compound  symmetry  system  theory  remark  result
Pb2HgSTe2  P-3m1  -  DFT (PBEsol)  -  volume 29 Å³/atom
Au<sub>6</sub>LiAg  Cmmm  uniaxially strained by +1.5% along [010], zero transverse strain  DFT (PBEsol)  -  lowest optical phonon at the zone centre (negative if imaginary) 52.67 cm⁻¹
In3Ga4P6As  R3m  +3% biaxial strain in the (0001) plane  DFT (PBEsol)  -  energy relative to the unstrained cell 18.66 meV/atom; mean in-plane stress, positive in tension 4.183 GPa
In<sub>2</sub>ZnHfN<sub>4</sub>  Pm  -  r2SCAN meta-GGA  -  lowest optical phonon at the zone centre (negative if imaginary) 81.55 cm⁻¹
V<sub>5</sub>Ni  Cmmm  -  vdW-DF3-opt1  -  volume 12 Å³/atom
Al2BiSbO8  Immm  -  MACE-MPA-0 (machine-learned potential)  -  lowest optical phonon at the zone centre (negative if imaginary) 82.45 cm⁻¹
wurtzite beryllium sulfide  -  +1.5% (11-20) biaxial strain  DFT (PBEsol)  -  lowest optical phonon at the zone centre (negative if imaginary) 157.4 cm⁻¹
Li<sub>2</sub>GaScO<sub>4</sub>  I-4  -  DFT (PBEsol)  -  elastic constant C33 127.4 GPa; elastic constant C44 52.86 GPa; Poisson's ratio (Hill average) 0.323
ordered Sn<sub>0.25</sub>Ge<sub>0.75</sub>S<sub>0.5</sub>Se<sub>0.5</sub>  R3m  under 1.5 GPa  SG4  -  volume 21 Å³/atom
Ru2CuNi  Pmm2  -  MACE-MPA-0 (machine-learned potential)  -  lowest optical phonon at the zone centre (negative if imaginary) 122.2 cm⁻¹
Ni<sub>4</sub>ZnCuAl<sub>2</sub>  Cmmm  -  DFT-LDA  -  density of states within about 0.2 eV of the Fermi level 0.363 states/eV per atom
half-Heusler HfNiPb  -  -  rSCAN  -  volume 19 Å³/atom
ordered VSe<sub>0.75</sub>S<sub>1.25</sub>  Cm  -  r2SCAN+D3(BJ)  -  volume 19 Å³/atom
monoclinic LiAgLuBiTe4  P2/m  -  AM05  -  formation energy -0.6 eV/atom
ordered Ga<sub>0.5</sub>Al<sub>1.5</sub>NAs  Cm  -  r2SCAN meta-GGA  without LO-TO splitting  highest zone-center phonon 551 cm-1
BeHg<sub>3</sub>Te<sub>4</sub>  P3m1  -  DFT (PBEsol)  -  lowest optical phonon at the zone centre (negative if imaginary) 16.48 cm⁻¹